Computed values

SrY2CoO5 (Immm), +2.4% biaxial strain in the (001) plane, other dimensions held
functional: PBEsol
average nearest-neighbor distance: 2.199 Å
minimum distance from O to its nearest neighbors: 1.855 Å
maximum first-shell bond length around oxygen: 2.413 Å

CoSb (P63/mmc), on the lattice of CoAs
functional: r2SCAN
average nearest-neighbor distance: 2.388 Å
mean distance between the antimony site and the 6 closest atoms: 2.388 Å

Ru4SiGe (P-6m2), on the lattice of Co4SiGe
functional: PBE
average nearest-neighbor distance: 2.335 Å
average distance from the Ru site to its first coordination shell: 2.536 Å

Nb3AsP2 (Cm, monoclinic), +4.5% biaxial strain in the (001) plane, other dimensions held
functional: PBEsol
average nearest-neighbor distance: 2.592 Å
minimum distance from As to its nearest neighbors: 2.660 Å
maximum first-shell bond length around arsenic: 2.692 Å